Calculated properties

Crystal, Space group, Case, Functional, Result
ordered W0.5Mo0.5S2, Pm, "nanosheet, 1L", PBE+D3(BJ), energy of formation -0.90 eV per atom
ordered In0.5Ga0.5Bi, R3m, -, DFT (PBEsol), density of states within about 0.4 eV of the Fermi level 0.141 states/eV per atom